Formula, Space group, System, Functional, Remark, Result
HfO2, Pca21, "N on O's site next to interstitial H, charge -2, at a 4-fold site of O, C1 symmetry, atom: the defect's N, with 4 Hf, 1 H and 1 O as neighbours", DFT-r2SCAN, -, largest principal self-force constant with all other atoms frozen 23.8 eV/Å²; intermediate principal value of the onsite force-constant tensor Φii (all other atoms clamped) 19.9 eV/Å²; self-force constant along the softest principal axis with the rest of the lattice frozen 16.4 eV/Å²
a-InGaZnO₄, -, "In atom (bonded to 6 O; to 5 O without the defect; 3.73 Å from the defect) at interstitial H (charge +1; as a hydroxyl; nearest metals Ga at 2.4 Å, Zn at 2.4 Å, Zn at 2.5 Å, Zn at 2.8 Å and Ga at 2.9 Å)", LAK on r2SCAN geometries, "such values missed their lab check, which had only other elements; a learned potential made the glass", C_Q (e²qQ/h) of ¹¹⁵In 315 MHz